## Ba2YBiO6(210) surface (No. 225)
r²SCAN+rVV10 results
surface energy per unit area: 1.4 J/m^2

## CrO(PO4) (No. 62), (100) face
r²SCAN+rVV10 results
surface energy per unit area: 1.0 J/m^2

## Li4CoTeO6 (C2), (110) surface
r2SCAN results
remark: may be polar
surface energy per unit area: 0.9 J/m^2

## Hf5Sn3(10-12) surface (No. 193)
r²SCAN+rVV10 results
surface energy per unit area: 1.9 J/m^2